Simulation summary

LDA on r2SCAN+rVV10 geometries predicts that a free-standing (100) slab of polar orthorhombic (Pca21) Hf₀.₅Zr₀.₅O₂ with 6 cation layers (polar axis c, Hf and Zr in alternate planes, 1×2 cell, bare, doped with 1 Si for Hf per 51 Å² cell, dopants in the outermost cation layer at the face with the lower vacuum level before doping) (remark: the same calculation in r2SCAN+rVV10 missed its lab check; the doped film is only metastable; includes the doped film's leaving its phase with the dopants in the middle) has a Si segregation energy relative to the slab centre (negative if favourable) of -0.220 eV per Si.
DFT (PBEsol) predicts that polar orthorhombic (Pca21) ZrO2 with Gd on 6.25% of the cation sites and F on 3.12% of the anion sites (stress-free, one quasi-random Zr30Gd2O62F2 cell, uniform polarization reversal with oxygen crossing the cation planes, through Pbcm) (remark: not checked against measurements) has a ferroelectric switching barrier of 139.0 meV per formula unit, an energy offset of the reversed-polarization state from the starting state, without dopant migration of 5.1 meV per formula unit and a half the switched polarization along c of 65.5 μC cm⁻².